Task: estimate the r2SCAN result for the (332) Ca3Cu4Zn4 surface in #217.
Answer: surface energy 1.06 J/m2

Task: estimate the r2SCAN+rVV10 result for the (201) surface of NaTlTe in P4/nmm.
Answer: surface energy 0.33 J/m2

Q: What does r2SCAN give for the (100) SbAs3Te6 surface in #8?
A: The surface energy is 0.07 J/m2.

Task: estimate the r2SCAN+rVV10 result for the (10-1) surface of Hg2Cd2TeSe3 in C2.
Answer: surface energy 0.36 J/m2

Task: estimate the r2SCAN+U result for the (010) CuMnVO4 surface in #63.
Answer: surface energy 0.55 J/m2

Q: What does r2SCAN give for the (120) YbBr2 surface in #60 (remark: perhaps lowered by a distortion)?
A: The surface energy is 0.48 J/m2.

Task: estimate the r2SCAN result for the (24-1) Ba3Si2As4 surface in #15.
Answer: surface energy 0.45 J/m2

Task: estimate the r2SCAN result for the (101) surface of BaCuSF in P4/nmm.
Answer: surface energy 0.47 J/m2

In the lab, CaF2 (Fm-3m) shows a surface energy of 0.45 J/m² (experimental).
Q: What does r2SCAN+rVV10 give for the (102) PbCl2-type CaF2 surface?
A: The surface energy is 0.89 J/m2.

Q: What does r2SCAN+rVV10 give for the (310) Y5MgTe4 surface in #87?
A: The surface energy is 0.65 J/m2.

Q: What does r2SCAN give for the (10-10) surface of Y3SnN2 in P63/mmc?
A: The surface energy is 1.11 J/m2.

Task: estimate the r2SCAN result for the (2-1-11) Sc6O surface in #162.
Answer: surface energy 1.22 J/m2

Q: What does r2SCAN give for the (130) surface of Na3Pd2O4 in Cmcm?
A: The surface energy is 0.52 J/m2.

Q: What does r2SCAN+U give for the (10-11) CuNbO3 surface in #161 (remark: may be polar)?
A: The surface energy is 1.19 J/m2.

Q: What does r2SCAN give for the (001) Lu2GeO5 surface in #15?
A: The surface energy is 1.20 J/m2.

Task: estimate the r2SCAN result for the (10-12) Rh3CuAl2 surface in #164.
Answer: surface energy 2.20 J/m2

Task: estimate the r2SCAN result for the (011) Sc6Te2S surface in #14.
Answer: surface energy 1.08 J/m2

Task: estimate the r2SCAN+rVV10 result for the (102) Cu2GaAlTe4 surface in #82.
Answer: surface energy 0.56 J/m2

Q: What does r2SCAN give for the (112) Cr5B2P surface in #140?
A: The surface energy is 2.69 J/m2.

Q: What does r2SCAN+rVV10 give for the (100) As2Se3 surface in #12?
A: The surface energy is 0.20 J/m2.

Task: estimate the r2SCAN result for the (201) Tb2(CN2)NBr surface in #65.
Answer: surface energy 0.70 J/m2

Q: What does r2SCAN give for the (311) Sc2InAl surface in #225 (remark: perhaps lowered by a distortion)?
A: The surface energy is 1.30 J/m2.

Task: estimate the r2SCAN result for the (111) NiGaGe surface in #216 (no spin).
Answer: surface energy 1.10 J/m2

Task: estimate the r2SCAN result for the (10-11) skutterudite Sn3Ir2S3 surface in #148 (another cut) (remark: may be polar).
Answer: surface energy 1.01 J/m2

Task: estimate the r2SCAN result for the (10-14) Hf2VIr3 surface in #166.
Answer: surface energy 2.57 J/m2

Task: estimate the LDA result for the (101) Mo5Cr11 surface in #6 (no spin).
Answer: surface energy 3.33 J/m2

Q: What does r2SCAN+rVV10 give for the (010) surface of CCl2F2 in Fdd2?
A: The surface energy is 0.08 J/m2.

Q: What does r2SCAN give for the (101) Sr2ZnWO6 surface in #87 (remark: may be polar)?
A: The surface energy is 1.71 J/m2.

Q: What does r2SCAN give for the (010) BeAl2SiN4 surface in #31?
A: The surface energy is 2.40 J/m2.

Task: estimate the r2SCAN result for the (001) CaGdSb surface in #139.
Answer: surface energy 0.49 J/m2

Q: What does r2SCAN give for the (001) stannite CuZn2GaSe4 surface?
A: The surface energy is 0.57 J/m2.

Q: What does r2SCAN+rVV10 give for the (010) VSbO4 surface in #60 (remark: perhaps lowered by a distortion)?
A: The surface energy is 0.31 J/m2.